When a Ge-on-As substitution (site 1 of 2) in In<sub>8</sub>N<sub>3</sub>As<sub>5</sub> (space group No. 119) (1 of 10 replaced) is calculated with r²SCAN+SOC, the DOS within ~0.4 eV of E<sub>F</sub> is 0.186 states/eV per atom.